First-principles data

- Pr₂HfN₂S₂ (space group #139): DFT-PBEsol net spin moment 0.57 μB/atom
- AuVS2 (space group R-3m), at 20 GPa: v2-sregTM calculated bandgap 0.00 eV
- Li₁₄MnCuO₉ (space group #143), +1% biaxial strain parallel to (0001): DFT-HSE06 (remark: doubtful) calculated bandgap 0.27 eV
- Tl₂NiSnTe₄ (space group #121): MACE-MPA-0 (machine-learned potential) formation energy per atom -0.17 eV atom⁻¹
- Cd₄Hg₃S₆Se (space group #160): Stillinger-Weber (force field) Hill-averaged shear modulus GH 31.84 GPa, Young's modulus (Voigt–Reuss–Hill average) 81.67 GPa, second-order elastic constant C11 108.8 GPa, second-order elastic constant C12 41.12 GPa, second-order elastic constant C13 37.91 GPa, second-order elastic constant C33 112.0 GPa
- ScAuV₂O₇ (space group #5): WC calculated bandgap 1.90 eV
- Ba₂Ag₄InGe₃ (space group #115): PET-OMAD-S (machine-learned potential) Hill-averaged shear modulus GH 24.31 GPa, Young's modulus (Voigt–Reuss–Hill average) 64.32 GPa, second-order elastic constant C11 93.25 GPa, second-order elastic constant C12 28.83 GPa, second-order elastic constant C13 54.50 GPa, second-order elastic constant C33 86.65 GPa
- Ba₂RuFeSe₆ (space group #225): DFT-HSE06 calculated bandgap 0.00 eV
- NaAlO2 (space group P63/mmc): DFT-r2SCAN (remark: doubtful) directionally averaged hole effective mass (harmonic mean) 1.102 m0
- PdIn₂Br₄Cl₂ (space group #139), -1.5% axial strain along [001] at fixed cross-section: DFT (LDA) strain-induced change in total energy 0.729 meV per atom, uniaxial stress (tension positive) -0.553 GPa
- C8H9N3O2Se2 (space group P-1), on the lattice of C8H9N3O2S2: HSE06+D3(BJ) calculated direct band gap 3.319 eV, Hill-averaged shear modulus GH 7.92 GPa, Young's modulus (Voigt–Reuss–Hill average) 20.94 GPa, ν_VRH 0.321
- ordered Sn₀.₅Ge₀.₅ (space group #12), -1.2% biaxial strain parallel to (010): revTPSS (remark: doubtful) average Fermi velocity 8.905 10⁵ m/s